Al2O3 on InGaZn4O7 (both amorphous), added N atom (bonded to 4 Al at 1.84 to 1.86 Å; 2.1 Å into the amorphous Al2O3 from the interface) at an O vacancy with 2 N in place of 2 O beside it (charge 0; 0.7 Å into the amorphous Al2O3 from the interface) in a stack by HSE06 (remark: one small model of the interface; includes a wider rearrangement of the stack; atoms move off their sites) -> ground-state IAO charge of N -1.16 e
HfO2 on In2O3 (both amorphous), added N atom (bonded to 2 O at 1.23 to 1.24 Å and 1 In at 2.27 Å; 1.6 Å into the amorphous In2O3 from the interface) at an O vacancy with added N (charge +5; 1.6 Å into the amorphous In2O3 from the interface) in a stack by HSE06 (remark: one small model of the interface; includes a wider rearrangement of the stack; atoms move off their sites) -> ground-state IAO charge of N 0.39 e
amorphous Al2O3 on amorphous InGaZnO4, added N atom (bonded to 2 O at 1.21 to 1.28 Å with an angle of 113°; 1.9 Å into the amorphous InGaZnO4 from the interface) at an O vacancy with added N (charge +5; 1.9 Å into the amorphous InGaZnO4 from the interface) in a stack by HSE06 (remark: one small model of the interface; includes a wider rearrangement of the stack; an unsure alignment; atoms move off their sites; the passivant doesn't stay bonded at the defect) -> ground-state IAO charge of N 0.33 e